First-principles data

cubic Ta₃SiN₄ (space group Pm3̄m) was studied in r²SCAN, where its lattice mismatch strain on AlN(0001) (best symmetry-preserving match) equals 0.1 %, its minimal coincident interface area (MCIA) with AlN(0001) at 2% tolerance equals 33 Å², its misfit strain for the best simple symmetry-preserving match to AlN(0001) equals 0.1 % and its ε_misfit on AlN(0001) (best simple lattice match) equals 0.1 %.